Calculated properties

r2SCAN on HSE06 geometries predicts that Fe on In's site in bixbyite In2O3 (Ia-3) (charge 0, spin 5/2, on the In site with 6 O at a mean 2.19 Å, about C2 symmetry, nucleus: In with 6 O at 2.13 to 2.24 Å, 3.82 Å from the atom with the most spin, mean of 2 alike) has a quadrupole coupling eQVzz/h of ¹¹⁵In of 140 MHz and a net spin on the atom (in its Voronoi cell) of 0.003 electrons.